[HSE06 hybrid DFT] dhcp palladium, +1.6% uniaxial strain along [11-20], other dimensions held (remark: without LO-TO splitting): highest phonon wavenumber at q = 0 (without LO–TO splitting) = 217 1/cm
[SOGGA] Hg₂Ag₃ [C2/m, #12]: E_f = -0.02 eV atom⁻¹